BEEF-vdW on rev-vdW-DF2 geometries gives an ordered monolayer of the thiol C6H6S (R-SH → RS* + ½ H2, R = phenyl) on bare Ni(111) (3.85 molecules per nm², 2 per cell) (remark: not checked against measurements; uncertain by about 0.2 μB; a ring has leant over, and binds through its carbons) an adsorption-induced change in the spin magnetic moment of the ferromagnetic slab of -0.6 μB per molecule.